Simulation summary

According to PBE0-D3(BJ)//ωB97X-D3(BJ), the gas-phase dissociative electron attachment e⁻ + C5Me5H → C10H15 (SMILES [CH2]C1=C(C)C(C)C(C)=C1C) + H⁻ (parent molecule: pentamethylcyclopentadiene) (remark: not checked against measurements) has a reaction threshold energy from thermochemistry at 0 K of 2.86 eV.
According to DFT-HSE06, O adatom on free-standing monolayer GaTe (remark: the same atoms are lower as another defect; such sites, shapes and spins missed their lab check) has a height of the O atom above the outermost atomic plane (q = 0) of 0.21 Å and a Bader charge of the O atom in charge state 0 of -1.24 e.